## triclinic Ga4Au3Cu4 in P1
r²SCAN results
energy width ΔE of the hyperbolic window: 0.00 eV
average interband dielectric loss factor ε″ over the 800–2500 nm band: 77